Calculated properties

B2GP-PLYP-D3(BJ)//ωB97X-D3(BJ) predicts that gaseous GeMe(OH)2 (name: dihydroxo(methyl)germanium) (remark: not checked against measurements) has a vertical ionization energy of 8.05 eV, an adiabatic ionization energy of 6.89 eV, a vertical electron affinity of 1.06 eV, an adiabatic electron affinity of 1.81 eV and an anion vertical detachment energy of 2.46 eV.

B2GP-PLYP-D3(BJ)//ωB97X-D3(BJ) gives gaseous SiF3(OMe) (name: trifluoro(methoxy)silane) (remark: not checked against measurements) a vertical ionization energy of 12.24 eV and an adiabatic ionization energy of 11.27 eV.

ωB97M-V//ωB97X-D3(BJ) gives gaseous Nb(OEt)4 (name: tetraethoxoniobium) (remark: not checked against measurements) a vertical ionization energy of 6.10 eV, an adiabatic ionization energy of 4.84 eV, an adiabatic electron affinity of 0.65 eV and an anion vertical detachment energy of 1.18 eV.

r²SCAN-D4//ωB97X-D3(BJ) gives gaseous NSi2H6 (name: disilylaminyl radical) (remark: not checked against measurements) a vertical ionization energy of 9.48 eV, an adiabatic ionization energy (the cation is rearranged) of 6.02 eV, a vertical electron affinity of 2.31 eV and an anion vertical detachment energy of 3.23 eV.